At the r2SCAN+rVV10//rev-vdW-DF2 level, N(CH3)2 adsorbed on a silicon-terminated NbSi2(10-12) slab precovered with 5.9 nitrogen atoms per nm² (supercell area of 1.53 nm²) (remark: the same calculation in rev-vdW-DF2 missed its lab check on clean surfaces; the surface itself rearranges; the layer has a lower arrangement that the search missed) shows a formation energy taking CH4(g), NH3(g) and H2(g) as reference states of 0.64 eV and a ΔE_ads relative to the clean surface (positive = weaker adsorption) of -0.05 eV.
At the RPBE//rev-vdW-DF2 level, Ru(cyclo[CH2CHCHCHCHCH])(CO)3 adsorbed on Ru(10-15) precovered with 5.9 CO per nm² (supercell area of 1.69 nm²) (remark: the same calculation in rev-vdW-DF2 missed its lab check on clean surfaces; an adsorbate's ring lies on the surface, and has nearly left its metal; an adsorbed state may be short-lived) shows a formation energy w.r.t. Ru(s) + CH4(g) + H2O(g) + H2(g) of 12.60 eV and a ΔE_ads relative to the clean surface (positive = weaker adsorption) of 1.19 eV.
At the rev-vdW-DF2 level, OH on EtCp-precovered Ir(211) (1.6 EtCp/nm²) (supercell area of 1.82 nm²) (remark: this method missed its lab check on clean surfaces) shows a formation energy with H2O(g) and H2(g) as reference states of -0.61 eV.
According to HISS, a near-interfacial silicon vacancy in a SiO2/Si0.75Ge0.25 heterostructure ((110) orientation, Si0.75Ge0.25 strained in plane to match silicon) (depth 8.7 Å in Si0.75Ge0.25 from interface 1, site bonded to 3 Ge and 1 Si, EF at VBM of Si0.75Ge0.25, relative to Si) (remark: one site in one model; not converged with the cell's size; not checked against measurements) has a defect formation energy E_f for q = +1 of 3.83 eV.